r2SCAN+U run on Fe2(HPO3)F2 (Pnma) finished: volume per atom = 11.3 Å³/atom
r²SCAN run on AlRh2Sc3 (P4/mmm, #123) finished: volume per atom = 17.5 Å³/atom
r²SCAN run on SrYPd2 (P4/mmm) finished: volume per atom = 23.5 Å³/atom
r²SCAN run on Cu6Pd12Fe (R-3, #148) finished: volume per atom = 13.8 Å³/atom